{"formula": "C22H32N8O10PtS4", "sg": "P-1", "xc": "r2SCAN+rVV10", "nearest-neighbour Pt–S distance [angstrom]": 2.32}
{"formula": "Cu2MnGe", "sg": "P4/mmm", "xc": "r2SCAN", "Mn quadrupolar coupling magnitude [MHz]": 14.9, "highest nuclear quadrupole resonance frequency of manganese [MHz]": 4.48, "principal component of the electric field gradient at the germanium site [×10²¹ V/m²]": 7.41, "electric field gradient asymmetry η at the germanium nucleus": 0.00, "Ge quadrupolar coupling magnitude [MHz]": 35.1, "highest nuclear quadrupole resonance frequency of germanium [MHz]": 5.85}
{"formula": "RbLiPbSe2", "sg": "C2/m", "xc": "r2SCAN+rVV10", "in-plane electron effective mass [m_e]": 0.30, "electron DOS effective mass [m_e]": 0.40, "effective density of states in the conduction band at room temperature [cm^-3]": 6.4e+18, "E_CB2 − E_CB1 [eV]": 0.96, "m_h [m_e]": 2.0, "in-plane hole effective mass [m_e]": 2.3}
{"formula": "AgAu6Ge", "sg": "P4/mmm", "xc": "r2SCAN", "bulk resistivity times mean free path along the axis where the product is largest [×10⁻¹⁶ Ω m²]": 13.4}
{"formula": "K3Na2GaBr6", "sg": "C2/m", "xc": "r2SCAN+rVV10 shifted to the HSE06 gap", "index of refraction at 589 nm along a principal axis tilted 34° from a": 1.80, "b-axis refractive index at 589 nm": 1.81, "principal refractive index at 589 nm (axis inclined 47° to c)": 1.82}
{"formula": "Cr3FeRh6", "sg": "P2_1/m", "xc": "r2SCAN", "nearest-neighbour Fe–Rh distance [angstrom]": 2.59, "nearest-neighbour Cr–Rh distance [angstrom]": 2.61, "shortest Rh–Rh bond length [angstrom]": 2.64}
{"formula": "Mg2MoNi9", "sg": "R3m", "xc": "r2SCAN", "average volume per atom [Å³ per atom]": 11.6}
{"formula": "NaPuO2(CO3)", "sg": "P6_3/mmc", "xc": "r2SCAN shifted to the HSE06 gap", "n_o(589 nm)": 1.68, "refractive index n in the crystallographic c direction at λ = 589 nm": 1.88}